Calculated properties

K2TlPO4 in Imm2, -1.5% biaxial strain in the (001) plane by HSE06+BSE -> binding energy of the lowest direct exciton 0.889 eV, energy of the lowest bright exciton 4.146 eV, refractive index at 589 nm with excitons 1.947
monoclinic Ta3NbO10 in Cm, #8, at 4 GPa by G0W0+BSE -> refractive index at 589 nm with excitons 2.408
CaCuZn2Se4 in I-42m, +1.2% uniaxial strain along [110] by PET-MAD-S 1.6 (machine-learned potential) -> energy relative to the unstrained cell 0.309 meV/atom, uniaxial stress, positive in tension 0.354 GPa
monoclinic SnS in P21/m, #11 by rVV10 -> hole mass (harmonic mean over directions) 0.184 m_e [lab value: SnS (orthorhombic, Pnma): hole mass 0.95 m_e (density-of-states)]
TiSe2 in P63mc, at 2 GPa by rev-vdW-DF2 (remark: doubtful: the average over energy may be far from the value at the Fermi level itself, and can even change the other way) -> density of states within about 0.2 eV of the Fermi level 0.357 states/eV per atom
orthorhombic Fe4CoMn3B4 in Amm2, #38 by GGA-PBEsol -> net magnetic moment 0.61 μB per atom
cubic UAu4Al in F-43m, #216 by HISS -> calculated band gap 0.00 eV
trigonal CoAuAgSn2 in P3m1, #156, alternating spin-up and spin-down (10-11) planes by GGA-PBEsol -> density 10.74 g/cm³, mean distance to the nearest neighbour 2.666 Å
C6H7N3O3 in P21/c by r²SCAN+D3(BJ) -> lattice constant a 9.040 Å, lattice constant b 11.20 Å, lattice constant c 6.641 Å, density 1.674 g/cm³, mean distance to the nearest neighbour 1.131 Å, β of the conventional cell 93.75 °
Mg2PtO4 in Cmmm by r²SCAN -> volume 11.0 Å³ per atom
ZnTe in Pnma, at 1 GPa by HSE06 -> calculated band gap 1.92 eV [lab value: ZnTe (sphalerite, F-43m) at ambient pressure: band gap 2.25 eV (at Γ)]
Ni2CuSn in Fm-3m, at 4 GPa by HSE06 -> calculated band gap 0.00 eV
orthorhombic CO2 in Pbcn, #60, at 1.5 GPa by HSE06+D3 -> calculated smallest direct gap 8.448 eV
triclinic ZrTiSi4 in P-1, #2 by HSE06 -> density of states within about 0.4 eV of the Fermi level 0.203 states/eV per atom
ErSeBr in Pmmn by LDA+U (remark: not the ground state) -> net magnetic moment 1.00 μB per atom
anti-ThCr2Si2-type Gd2BiO2 by EV93 -> density of states within about 0.2 eV of the Fermi level 0.132 states/eV per atom, spin polarisation near the Fermi level -7.98 %, largest spin moment on one atom 6.747 μB